- silicon (111) capped with OH, one group per top silicon atom, recoil ejection of Si from the surface, kick along the outward normal to the Si atom, which has 4 Si-Si bonds to the surface and lies 2.92 Å below the highest atom, 1.15 nm² cell at 0 K: DFT-r2SCAN mean length of its Si-Si bonds to the surface before the kick 2.35 angstrom